Simulation summary

- cubic scandium copper sulfide Sc5CuS8 (space group No. 216), neutral Cu_S (next to 1 Cu and 3 Sc), 28-atom supercell, referenced to the pure elements: HSE06 (remark: doubtful: it includes the strain energy of another functional's geometry) formation enthalpy 4.7 eV
- diindium trisulfide, As_S (site 3 of 3) in a sheet, 1 of 12 replaced: vdW-DF2 (remark: doubtful) VBM depth below vacuum 6.2 eV
- rhombohedral CsBiSTe (space group No. 160): MACE-MPA-0 (machine-learned potential) bulk modulus B0 29 GPa
- orthorhombic MgCd2SSe2 (space group No. 36), Te_Se, 1 of 12 replaced: SCAN0 theoretical maximum bandgap in the neighbourhood of the Fermi energy 3.315 eV, theoretical occupied-unoccupied gap 3.315 eV
- L12 Ni3Fe (space group No. 221), Au_Ni, 1 of 24 replaced: r2SCAN substitution energy E_sub 0.9 eV
- monoclinic niobium nickel telluride NbNiTe5 (space group No. 11), Zn_Ni, 1 of 4 replaced: PBEsol (remark: doubtful: it includes the strain energy of another functional's geometry) substitution energy E_sub 0.4 eV
- ZrSnS2Se2, freestanding sheet, biaxial strain ε∥ = -0.5%: r2SCAN density of states N(E) averaged over approximately EF ± 0.4 eV 0.104 states/eV per atom
- monoclinic hafnium tantalum vanadium sulfide HfTaV2S8 (space group No. 10), freestanding sheet, number of layers: 2: rev-vdW-DF2 WF 5.8 eV
- rhombohedral Ir-Rh-Ni-Al compound IrRh2NiAl4 (space group No. 166), neutral Ni_Ir, supercell of 32 atoms: r2SCAN mean outward NN displacement Δr around the defect -0.031 Å, largest displacement magnitude among host-lattice atoms 0.031 Å
- hexagonal Ti-Ni-Al compound Ti2NiAl3 (space group No. 194), (10-10) slab, 4.4 Å slab: r2SCAN (remark: doubtful) E_surf 1.8 J/m^2
- Heusler ScPd2Al (space group No. 225), (110) slab, 6.7 Å slab: r2SCAN E_surf 1.4 J/m^2
- rhombohedral CdAlSbS (space group No. 160), (11-20) slab, 8.5 Å slab: N12 VBM depth below vacuum 5.0 eV